DFT results

1. Ti3W3Al2C4 in P3m1, +1.6% uniaxial strain along [0001], other dimensions held: r2SCAN meta-GGA density of states within about 0.4 eV of the Fermi level 0.382 states/eV per atom, energy relative to the unstrained cell 3.626 meV/atom, uniaxial stress, positive in tension 5.994 GPa
2. Fe7Cr6 in R-3m, +2% biaxial strain in the (0001) plane: DFT-LDA density of states within about 0.4 eV of the Fermi level 1.536 states/eV per atom, spin polarisation near the Fermi level -0.38 %, largest spin moment on one atom 0.466 μB
3. NbRu5CoAl5 in I-4m2: r2SCAN meta-GGA density of states within about 0.4 eV of the Fermi level 0.531 states/eV per atom, shear modulus (Hill average) 119.7 GPa, Young's modulus (Hill average) 304.4 GPa, elastic constant C11 383.7 GPa, elastic constant C12 130.4 GPa, elastic constant C13 147.8 GPa
4. BaCoC2O6 in R-3m, no spin: optB86b-vdW density of states within about 0.4 eV of the Fermi level 0.329 states/eV per atom
5. SnHg2STe2 in C2/m: HSE06 hybrid DFT density of states within about 0.4 eV of the Fermi level 0.229 states/eV per atom
6. CoRhNi10 in I4/mmm: mBEEF density of states within about 0.4 eV of the Fermi level 0.998 states/eV per atom, spin polarisation near the Fermi level -71.90 %, largest spin moment on one atom 2.083 μB
7. Ni4AgSe8 in F-43m, +2.4% uniaxial strain along [111]: HISS density of states within about 0.4 eV of the Fermi level 0.386 states/eV per atom, energy relative to the unstrained cell 2.807 meV/atom, uniaxial stress, positive in tension 1.932 GPa
8. ordered Sr3Al0.5Ga0.5O in P4/mmm, P4/mmm order with 67% unlike pairs: BEEF-vdW density of states within about 0.4 eV of the Fermi level 0.690 states/eV per atom, energy relative to the Fm-3m order -0.068 meV/atom
9. Fe2Al9 in P21/c: PBEsol+SOC density of states within about 0.4 eV of the Fermi level 0.465 states/eV per atom
10. Cr3Se4 in P-1, +3% biaxial strain in the (001) plane: GGA-PBEsol density of states within about 0.4 eV of the Fermi level 0.489 states/eV per atom, largest spin moment on one atom 2.730 μB, energy relative to the unstrained cell 10.01 meV/atom, mean in-plane stress, positive in tension 2.928 GPa; vs measured: unstrained Cr3Se4 (C2/m): ordered moment = 3 μB (for Cr, 4.2 K, Cr II site)
11. AgAlSe2 in Amm2: r2SCAN meta-GGA density of states within about 0.4 eV of the Fermi level 0.133 states/eV per atom
12. VPbO2 in R-3m, spins parallel: r2SCAN meta-GGA density of states within about 0.4 eV of the Fermi level 0.715 states/eV per atom, spin polarisation near the Fermi level 92.18 %, largest spin moment on one atom 1.699 μB
13. Ti8NiHg3 in P4/mmm: r2SCAN meta-GGA density of states within about 0.4 eV of the Fermi level 0.879 states/eV per atom
14. CaPt4O8 in R-3m: GGA-PBEsol density of states within about 0.4 eV of the Fermi level 0.669 states/eV per atom
15. Co21Ga2B6 in Fm-3m: GGA-PBEsol density of states within about 0.4 eV of the Fermi level 1.173 states/eV per atom, spin polarisation near the Fermi level -42.41 %, largest spin moment on one atom 1.613 μB
16. LaAg3O4 in Pm-3n: HSEsol density of states within about 0.4 eV of the Fermi level 0.271 states/eV per atom